First-principles data

A neutral N interstitial in Ta3VN4 (space group P-6m2) (32-atom cell, from the pure elements) was studied in SCAN+rVV10 (remark: doubtful: it includes the strain energy of another functional's geometry), where its formation energy equals 4.09 eV. Within r2SCAN+rVV10, substitutional Ag on the Ta site (AgTa) in trigonal ditantalum nitride (space group P-31m, trigonal) (on 1 of 18 sublattice sites) is found to have a substitution energy of 3.42 eV. Within hybrid DFT (HSE06), a neutral Sc monovacancy (VSc) (next to 3 Si and 3 Te) in rhombohedral Sc8Si3Te4Se (space group R-3m, rhombohedral) (32-atom cell, μi = μi(pure element)) (remark: doubtful: it includes the strain energy of another functional's geometry) is found to have a formation energy of 3.79 eV. monoclinic HgCdSe2 (space group Cm, monoclinic) was studied in Stillinger-Weber (force field), where its volume equals 27.9 Å³/atom. Within DFT (r2SCAN), the orthorhombic CuFrO(100) surface (space group Cmcm, orthorhombic) (d_slab = 6.1 Å) is found to have a surface energy of 0.19 J/m2. Within rev-vdW-DF2, the neutral B interstitial (B_i) in orthorhombic Ni2IrHf5 (space group Fmmm, orthorhombic) (32-atom host supercell) is found to have a density of states within about 0.4 eV of the Fermi level of 0.915 states/eV per atom. the monoclinic In2Te(100) surface (space group C2/m, monoclinic) (d_slab = 12.5 Å) was studied in DFT (r2SCAN), where its density of states within about 0.2 eV of the Fermi level equals 0.215 states/eV per atom. Within DFT (r2SCAN), substitutional Na on the Rb site (NaRb) in tetragonal AuRbC2 (space group P4/mmm, tetragonal) (on 1 of 8 sublattice sites) is found to have a lattice constant a of 4.415 Å, a lattice constant c of 5.187 Å, a mean distance from the doped site to its 8 nearest neighbours of 2.956 Å and a change in volume per atom of -3.511 %.